Simulation summary

Formula	Space group	Case	Theory	Remark	Surface energy per unit area [J/m²]	experimental value
GeZrO4	Cmmm	(100) surface, 6.6 Å film	rigid-ion Morse (force field)	-	2.21	-
YSc3InN5	Imm2	(010) surface, 9.2 Å film	r2SCAN	doubtful: it includes the strain energy of another functional's geometry	1.11	-
Zr2InC MAX phase (11-20) surface	P63/mmc	8.3 Å thin film	SevenNet-l3i5 (machine-learned potential)	-	1.51	-
CoCu5 (001) surface	P2/m	6.2 Å thin film	MACE-MPA-0 (machine-learned potential)	-	1.26	-
PbSnSeTe (11-20) surface	R3m	4.5 Å thin film	PBE	-	0.15	-
potassium chloride (001) surface	-	12.5 Å thin film	PBEsol	-	0.13	surface energy = 0.11 J/m² (single crystal, (001) face, 298 K, in air, cleavage)
Zr3Ti2VC6	C2/m	(010) surface, 9.6 Å film	PBE	-	3.09	-
TiNbGe4 (110) surface	F222	4.3 Å thin film	PET-OMat-S (machine-learned potential)	-	1.27	-
GaAlO3 (100) surface	Pmn21	10.7 Å thin film	PBEsol	doubtful: the cells may differ in a second way, such as a distortion that only some of them made, so their differences needn't come from the stated change	1.16	-
Si3C2Ge (100) surface	C2	5.1 Å thin film	PBE	-	1.05	-
trigonal tellurium (0001) surface	P3221	4.0 Å thin film	MACE-MPA-0 (machine-learned potential)	doubtful	0.32	-
InGaBP3 (11-20) surface	P3m1	7.5 Å thin film	PET-OMat-S (machine-learned potential)	-	0.30	-
AuAgSn2 (10-10) surface	P-3m1	11.2 Å thin film	LDA	-	0.84	-
rutile GeO2	P42/mnm	(001) surface, 7.3 Å film	PBE	-	2.04	-
TaNbC2 (11-20) surface	P-6m2	9.2 Å thin film	PBEsol	doubtful: it includes the strain energy of another functional's geometry	2.83	-
Fe2GaAs (100) surface	P21	13.6 Å thin film	PBE	doubtful: it includes the strain energy of another functional's geometry	1.66	-
NbMnGe	P-62m	(10-10) surface, 5.5 Å film	PBE	doubtful: it includes the strain energy of another functional's geometry	2.22	-
Hf2Ti7	Amm2	(010) surface, 13.6 Å film	PBE	doubtful: it includes the strain energy of another functional's geometry	2.13	-
rock-salt MgS	Fm-3m	(001) surface, 7.8 Å film	PBEsol	-	0.51	-
TiTaRu2 (110) surface	P4/mmm	8.7 Å thin film	PBEsol	-	2.55	-
HfZrO4	Pmmn	(100) surface, 5.4 Å film	PBE	-	1.65	-
WRuN (100) surface	P4/nmm	4.2 Å thin film	PBE+rVV10L	doubtful: it includes the strain energy of another functional's geometry	2.50	-
W2MoSi6 (001) surface	C222	6.6 Å thin film	PBE	-	2.06	-
niobium pentoxide (010) surface	Pmmn	12.9 Å thin film	PBE	-	0.59	-